Computed values

Formula; Symmetry; Method; Remark; Energy of mixing ΔE_mix (reference states: SrAlSiH and SrGaSiH, both in space group P3m1) [meV per atom]
Sr2AlGaSi2H2; Pm; SCAN; doubtful: it includes the strain energy of another functional's geometry; 2.005